Calculated properties

Within PET-MAD-S 1.6 (machine-learned potential), a two-dimensional crystal of TiSnS4 (biaxial strain ε∥ = +4.8%) is found to have an E(ε) − E(0) of 45.42 meV per atom and an average in-plane stress σ2D (+ tensile, − compressive) of 3.813 N/m.